Computed values

With r²SCAN with semicore states, we obtain for a Ga atom (bonded to 4 O at 1.81 to 1.92 Å) in amorphous oxide of Ga and Zn in the atomic ratio 5:1 (defect-free, melt-quenched sample 3) (remark: such values missed their lab check; a learned potential made the glass) a ⁷¹Ga quadrupole coupling C_Q (eQV_zz/h) of 21.8 MHz.
With DFT (r2SCAN), we obtain for a Ga atom (with a share of the trapped electrons; neighbours O at 1.92, 1.94, 2.04 and 2.21 Å; nearest metal Ga at 2.64 Å; 1.66 Å from the defect) at an O vacancy (charge 0; the missing O was bonded to 1 In and 3 Ga; nearest metals Ga at 1.6 Å, Ga at 1.7 Å, Ga at 2.3 Å, In at 2.7 Å and Ga at 3.2 Å) in amorphous oxide of In and Ga in the atomic ratio 1:2 (remark: such values missed their lab check; a learned potential made the glass) a ⁷¹Ga quadrupole coupling C_Q (eQV_zz/h) of -16.8 MHz and a ηQ of 0.75.
With DFT (r2SCAN), we obtain for a Ga atom (bonded to 5 O; 3.78 Å from the defect) at an O vacancy holding two H (charge +2; as one H on metal and a hydroxyl; the missing O was bonded to 3 Ga; nearest metals Ga at 1.9 Å, Ga at 1.9 Å, Ga at 3.1 Å, Ga at 3.8 Å and Ga at 3.9 Å) in amorphous oxide of In and Ga in the atomic ratio 1:5 (remark: such values missed their lab check; a learned potential made the glass) a ⁷¹Ga quadrupole coupling C_Q (eQV_zz/h) of 10.9 MHz and a ηQ of 0.27.
Calculations on a Ga atom (bonded to 4 O; 2.41 Å from the defect) at an O vacancy with one H 3.0 Å away (charge -1; as H on metal; the missing O was bonded to 2 Ga and 1 Zn; the metals nearest to the vacant site are Zn at 1.8 Å, In at 2.0 Å, In at 2.5 Å, Ga at 3.3 Å and Ga at 3.5 Å) in amorphous InGaZnO_x (In/Ga/Zn molar ratio 2/3/1) with LAK on r²SCAN geometries (remark: such values missed their lab check; a learned potential made the glass; metals trap two of the electrons, and in HSE06 such forms are almost never as stable as charge +1; includes a lasting rearrangement of the glass) yield a ⁷¹Ga quadrupole coupling C_Q (eQV_zz/h) of -14.7 MHz.